DFT results

Compound & Space group & System & Method & Remark & Result \\
\hline
GaN (gallium mononitride) & - & Zn interstitial defect, neutral, 1e20 defects/cm³, averaged over directions & HSE06 (partly with r2SCAN force constants) + T-matrix and Boltzmann transport & the same calculation in r2SCAN missed its lab check & phonon thermal conductivity at room temperature with mean free paths limited to 20 nm by boundary scattering 14.4 W/(m K); phonon thermal conductivity at room temperature with mean free paths limited to 100 nm by boundary scattering 28.5 W/(m K); phonon thermal conductivity at room temperature with mean free paths limited to 1000 nm by boundary scattering 52.4 W/(m K) \\
a-InGaZnO$_{4}$ (6.9 OH/nm²) & - & band of the Al-O stretch of O bonded to Al, Ga and Zn (mixed with the skeletal bend at Ga bonded to five O; one mode per cell) at the reacting site before the step O-AlMe(OiPr)* + H2O → O-Al(OH)(OiPr)* + CH4 (earlier: AlMe2(OiPr) monomer binds at O-H and loses Me as CH4), 1.2 nm² cell & r2SCAN+rVV10 & one small patch, and a learned potential made the glass & average length of the stretching bonds 1.761 Å; Cartesian harmonic force constant k coupling the two atoms along their bond 15.4 eV/Å²; contrib. of named motion to band 38 % \\
hydroxylated anatase TiO2(001), with 4.7 terminal OH per nm² & - & reaction O-H* + Ti(OEt)4 → O-Ti(OEt)3* + EtOH (first ligand exchange), 1.28 nm² cell & r2SCAN+rVV10 & not checked against measurements; other bonds change too; the path is probably at a poor site & energy of reaction between isolated reactants and isolated products -0.90 eV; energy needed to release the adsorbed product into the gas phase 0.69 eV \\
Mn replacing Cu at the Σ5 [001](310) symmetrical tilt boundary of fcc Cu & - & one Mn atom per 0.20 nm² of boundary, pulled along its normal at 0 K with the lateral lattice held, 40-site bicrystal 3.6 Å across at its narrowest with boundaries 12 Å apart, strain counted from the clean bicrystal's length, tension positive & r2SCAN & - & axial stress at an applied strain of 18% 19.0 GPa \\
HfO$_{2}$ (hafnium(IV) oxide) & Pca2$_{1}$ & Si–Mg defect pair (Si$_{Hf}$–Mg$_{Hf}$), charge -1, spin 1/2, about C1 symmetry, nucleus: Hf with 7 O at 2.09 to 2.22 Å, 3.58 Å from the atom with the most spin & DD-PBE0 on HSE06 geometries & this charge is never the stable one; the electron may be partly the host's own & Voronoi spin population of the atom 0.000 electrons \\
Zn-substituted 3C-SiC (F-43m, 1.56% of the C sublattice, dopant concentration 7.6×10²⁰ cm⁻³) & - & periodic array of neutral dopants, at the undoped r2SCAN lattice, no spin-orbit coupling & TASK on r2SCAN geometries & not checked against measurements & band velocity relative to the undoped band's, corrected for the dopant array's band folding, valence band, at the level one hole per dopant would reach 0.87; percentage of spectral weight left in the unfolded valence band at the level reached if each dopant contributed one hole 83 %; Zn-projected weight of the valence band at the energy reached by one hole per dopant 0.5 %; pristine-crystal projected weight of the VB on the substituted atom at the level one hole per dopant would reach 1.1 % \\
reaction Ni(acac)2* → Ni(acac)* + acac* on Ni/Si-terminated NiSi(111) precovered with 3.9 CH3 per nm² & - & 1.54 nm² cell, acac: acetylacetonate & harmonic transition-state theory on r2SCAN+rVV10//rev-vdW-DF2 & the same calculation in rev-vdW-DF2 missed its lab check on clean surfaces' barriers; the path may rise further; a lower path may have been missed; only an estimate, as no saddle converged; may be too fast, as any rise to the separated fragments isn't counted; DFT didn't follow the whole path & base-10 logarithm of the forward reaction rate constant in s⁻¹ at 200 °C 12.7; base-10 logarithm of the forward reaction rate constant in s⁻¹ at 300 °C 12.8; base-10 logarithm of the forward reaction rate constant in s⁻¹ at 400 °C 12.9 \\
amorphous InZnO_x (In/Zn = 2/1) & - & O atom (bonded to 2 In and 2 Zn at 2.00 to 2.09 Å), defect-free, quenched sample 7 & r2SCAN with semicore states & such values missed their lab check; a learned potential made the glass & ¹⁷O quadrupole coupling C_Q (eQV_zz/h) -2.07 MHz \\
CHNHC* on Co/Si-terminated CoSi$_{2}$(110) & - & - & r2SCAN+rVV10//rev-vdW-DF2 & the same calculation in rev-vdW-DF2 missed its lab check & energy of formation from CH$_{4}$(g), NH$_{3}$(g) and H$_{2}$(g) 3.24 eV \\
HfZrO$_{4}$ (hafnium zirconate) & Pc & vacancy–vacancy defect pair (V$_{O}$–V$_{O}$), on the O site with 2 Hf + 1 Zr neighbours at a mean 2.11 Å and the O site with 2 Hf + 2 Zr neighbours at a mean 2.19 Å, net spin 0 μB at charge +2 and 1 μB at charge +1 & HISS & a lower electronic state was found; such values missed their lab check & relaxation energy in charge state +2, from the equilibrium geometry of charge state +1 1.28 eV; Huang-Rhys parameter for charge state +2, from the relaxed geometry of charge state +1 43; effective phonon energy at charge +2, +2/+1 configuration coordinate 25 meV; relaxation energy in charge state +1, from the equilibrium geometry of charge state +2 1.30 eV; Huang-Rhys parameter for charge state +1, from the relaxed geometry of charge state +2 43; effective phonon energy at charge +1, +2/+1 configuration coordinate 26 meV \\
In-Ga-Zn oxide (amorphous, 1:2:1 metal atomic ratio) & - & O atom (bonded to 3 Ga; 3.45 Å from the defect) at interstitial H (charge +1; as a hydroxyl; nearest metals Ga at 2.5 Å, In at 2.7 Å, In at 3.0 Å, Zn at 3.0 Å and Ga at 3.1 Å) & HSE06 on r2SCAN geometries & such values missed their lab check; a learned potential made the glass & ¹⁷O quadrupole coupling C_Q (eQV_zz/h) 4.99 MHz \\
a shorted capacitor of polar (Pca21) HfO2 (111) between Co(0001) electrodes & - & 6 cation planes thick, hcp Co strained to fit the film, abrupt single-domain model, polarization counted from cubic fluorite, planes counted from the interface that the polarization points away from & r2SCAN+rVV10 & not checked against measurements; an electrode reconstructed & out-of-plane polar off-centering of cations relative to anions in cation plane 1 0.16 Å; out-of-plane polar off-centering of cations relative to anions in cation plane 2 0.17 Å; out-of-plane polar off-centering of cations relative to anions in cation plane 3 0.18 Å; out-of-plane polar off-centering of cations relative to anions in cation plane 4 0.17 Å; out-of-plane polar off-centering of cations relative to anions in cation plane 5 0.18 Å; out-of-plane polar off-centering of cations relative to anions in cation plane 6 0.23 Å \\
antiferrodistortive strontium titanium trioxide & - & substitutional Pd on the Ti site, charge -2, spin 1, about Ci symmetry, nucleus: Ti with 6 O at 1.80 to 2.02 Å, 3.89 Å from the atom with the most spin, mean of 2 alike & r2SCAN on HSE06 geometries & hardly checked against measurements for such a metal; some of the distortion may be the host's own; the orbital term is left out, and may be large; in a test radical the isotropic part was over 25% off the all-electron value & axial component of the ⁴⁷Ti hyperfine tensor, (A∥ − a$_{iso}$)/2 -0.69 MHz \\
tetragonal lead(II) titanate & P4mm & Mn interstitial defect & r2SCAN & a lower state may be missing & unpaired electron count at charge +3 4; unpaired electron count at charge +2 3; unpaired electron count at charge +1 2; local magnetic moment on the Mn atom in charge state +3, within its PAW sphere 3.47 Bohr magnetons; local magnetic moment on the Mn atom in charge state +2, within its PAW sphere 2.85 Bohr magnetons; local magnetic moment on the Mn atom in charge state +1, within its PAW sphere 2.74 Bohr magnetons \\
self-trapped holes (a peroxide at charge +2) in amorphous In-Zn oxide (In:Zn = 5:1) & - & on atoms within a few Å of an O site at the top of the valence band, originally bonded to In at 2.16 Å, In at 2.16 Å, In at 2.25 Å, In at 2.49 Å, Fermi level at the conduction band minimum, against the perfect film & HISS & a learned potential made the glass; not checked against measurements, and a related check on crystals missed; one site in one model & E$_{f}$ (q = +2) 3.08 eV \\
a shorted capacitor of polar (Pca21) ZrO2 (001) between Nb(110) electrodes & - & 8 cation planes thick, bcc Nb strained to fit the film, abrupt single-domain model, polarization counted from cubic fluorite & PBEsol on r2SCAN+rVV10 geometries & not checked against measurements & electric field across the film thickness (negative when opposing the polarisation) -0.9 MV/cm \\
β-ZrF$_{4}$ (100) surface & - & reaction Zr(PEt3)* + 4 F* → Zr vacancy + ZrF4(PEt3)(g) at a top Zr atom (originally bonded to 6 F), 1.54 nm² cell & HSE06-D3(BJ)//r2SCAN+rVV10 & not checked against measurements & desorption energy (E$_{des}$) of the etch product 4.01 eV \\
the reaction CH2NH2* → CHNH2* + H* on Al/Cu-terminated η2-CuAl(001) (axes b < c < a) & - & - & RPBE//rev-vdW-DF2 & not checked against measurements & reaction energy with each species adsorbed separately 0.92 eV \\
loss of one I atom from adsorbed SiHI$_{3}$ to the surface, forming SiHI$_{2}$* and I*, on Si-terminated Mo$_{5}$Si$_{3}$(110) & - & - & harmonic transition-state theory on r2SCAN+rVV10//rev-vdW-DF2 & the same calculation in rev-vdW-DF2 missed its lab check on barriers; it probably has a faster way to split; DFT didn't follow the whole path & base-10 logarithm of the forward reaction rate constant in s⁻¹ at 200 °C 10.0; base-10 logarithm of the forward reaction rate constant in s⁻¹ at 300 °C 10.4; base-10 logarithm of the forward reaction rate constant in s⁻¹ at 400 °C 10.7; log10 of the backward rate constant in site⁻¹ s⁻¹ at 300 °C and unit coverages -10.5; log10 of the reactive uptake coefficient per gas-surface collision at T = 300 °C -0.1 \\
Rh(C$_{2}$H$_{4}$)$_{2}$* → Rh(C$_{2}$H$_{4}$)* + C$_{2}$H$_{4}$* on the Al/Rh-terminated RhAl(110) surface with 11.9 preadsorbed Al atoms/nm² & - & 1.01 nm² cell & RPBE//rev-vdW-DF2 & this method puts whole depositions too far uphill & reaction energy with each species adsorbed separately -0.70 eV \\
bare Mo(110) surface & - & Hf atom (bonded to 4 O, and to Mo of the surface) of intact adsorbed Hf(OiPr)4, coverage 0.65 per nm² & RPBE ΔSCF on r2SCAN+rVV10 geometries & its lab check passed, but had no case like this; its calibration, in a metal, may not carry over; less sure for a transition metal in a compound & Hf 4f7/2 binding energy (referenced to the Fermi level, calibrated to one measured line) 15.21 eV \\
H-Ge(111) surface with each top Ge atom singly terminated & - & etch step (*Ge)GeBr3 + HCl(g) → *GeH + GeBr3Cl(g) (HCl breaking the last Ge-Ge back bond), 1.25 nm² cell & r2SCAN+rVV10 & this method missed its lab check on barriers; a barrierless path may exist & activation energy from the adsorbed state 2.30 eV; transition state energy E$_{TS}$ referenced to the free reactants 2.05 eV; backward barrier from the surface-bound products 1.96 eV; max(E$_{later}$ − E$_{earlier}$) over all pairs of states on the reaction pathway, desorption included 2.30 eV \\
aqueous cleavage of the Si-Si bond of SiH(OH)-Si on an edge of a ten-atom cage cut from silicon and capped with H, as on a (100) face (a cluster model of silicon) by acid hydrolysis with H3O⁺ & - & 3 further explicit waters, etchant at 1 mol/L, direct path with no adduct & ωB97M-V/C-PCM//B3LYP-D4 & this method missed its lab check; in ωB97M-V/SMD it lies below a neighboring minimum, so is no barrier from that side; probably too high, as the hydronium must stay beside the bond & ΔG‡ of TS2 (2 H transfers) measured from the separated reactants at 25 °C 140.3 kJ/mol \\
M-phase (P21/c) HfO$_{2}$ (001) film with 6 layers of metal ions and vacuum on both sides & - & 2×1 cell, bare, doped with 1 Ba for Hf and 1 O vacancy per 53 Å² cell, dopants in the second cation layer & one-shot HSE06 on r2SCAN+rVV10 orbitals and geometries & the same calculation in r2SCAN+rVV10 missed its lab check & segregation energy of Ba from the film's middle, negative if favorable -1.460 eV per Ba \\
ZrSSe (Se-Zr-S from the bottom) on HfSe$_{2}$ bilayer sliding from AbC AcB to AbC BaC stacking & - & sites lettered from the bottom, anions in capitals, strained to a common lattice & optB86b-vdW & not checked against measurements; sensitive to the choice of valence shells & areal interlayer binding energy of the AbC BaC stacked bilayer 21.38 meV/Å^2; interlayer sliding energy barrier E$_{b}$ from AbC BaC stacking order 13.39 meV per unit cell; area-normalized sliding barrier from AbC BaC stacking 1.118 meV/Å^2; interlayer sliding energy barrier E$_{b}$ from AbC AcB stacking order 13.25 meV per unit cell; maximum restoring shear stress for interlayer sliding away from AbC BaC stacking 263 MPa \\
Au_4 on TiN(111):F, with F in all sites of the next N layer & - & - & r2SCAN+rVV10 & an idealized termination; this method missed its lab check; reactions weren't searched for, so a lower one may exist & energy of a surface-bond-breaking form relative to the ground-state intact form -0.19 eV \\
Pt$_{2}$Si (diplatinum silicide) & I4/mmm & free-standing (112) nanofilm (thickness 0.81 nm), 4 atomic layers, 300 K, current along [1-10] & RPBE on rescaled r2SCAN geometries & not checked against measurements & ballistic-limit G/W 5.67 G₀/nm; G$_{ballistic}$/A 0.532 ×10¹⁵ S/m²; ballistic G/A as a fraction of the bulk value 0.999; σ/σ$_{bulk}$ in the constant relaxation time approximation with τ = τ$_{bulk}$ 0.679 \\
breaking of the Si-O bond by H2O attack on Si(CH$_{3}$)(OH)$_{2}$-OSiH$_{3}$ (a molecular model of low-k organosilicate) in aqueous media & - & 1 further explicit water, in pure water, direct path with no adduct & LC-ωPBE-D3(BJ)/SMD//B3LYP-D4 & this method missed its lab check & reactant-complex free energy at 25 °C, referenced to the free reactants 14.3 kJ/mol; Gibbs energy of activation Δ‡G at 25 °C referenced to the separated reactants (Si–O bond making and breaking, 2 hydrogen transfers) 128.3 kJ/mol; ΔG(separated reactants → product complex) at 25 °C 31.9 kJ/mol \\
(112) symmetric tilt grain boundary about the [1$\bar{1}$0] axis in θ-CuAl$_{2}$, with Ru replacing Cu & - & 1.21 solute atoms per nm² & RPBE & not checked against measurements; may include another fault beside the boundary; a lower structure may exist & minimum E$_{seg}$ with respect to an equivalent bulk CuAl$_{2}$ site (negative if bound) -0.82 eV \\
In-Ga-Zn oxide (amorphous, 10:1:1 metal atomic ratio) & - & Ga atom (bonded to 4 O; 2.89 Å from the defect) at an O vacancy holding two H (charge 0; as two H on metals; the missing O was bonded to 2 In and 1 Ga; nearest metals In at 1.8 Å, In at 2.1 Å, Ga at 2.9 Å, In at 3.2 Å and In at 3.5 Å) & HSE06 on r2SCAN geometries & such values missed their lab check; a learned potential made the glass & nuclear quadrupole coupling constant C_Q of ⁷¹Ga 21.9 MHz \\
InP (indium monophosphide) & - & P–Be defect pair (P$_{In}$–Be$_{In}$), charge -1, Cs symmetry, local vibrational mode: the 6th highest of 13 found about its light atoms & r2SCAN & further local modes may be missing; the cell may be too small; may lie within the host's longitudinal optical band & harm. freq. 349 cm^-1 \\
Ru (elemental ruthenium) & P6$_{3}$/mmc & ordered alloy with Pd substituting for 1 of 16 Ru atoms, neutral Ru15Pd cell of symmetry P-6m2, in tension along [0001], other stresses relaxed & r2SCAN & run without spin, though a magnetic state lies lower at the highest stress & d(Ru–Ru) (most elongated Ru–Ru bond, tensile strain ε = 10%) 2.913 Å; d(Ru–Ru) (most elongated Ru–Ru bond, tensile strain ε = 12.5%) 3.034 Å; d(Ru–Ru) (most elongated Ru–Ru bond, tensile strain ε = 15%) 3.122 Å; d(Ru–Ru) (most elongated Ru–Ru bond, tensile strain ε = 17.5%) 3.202 Å \\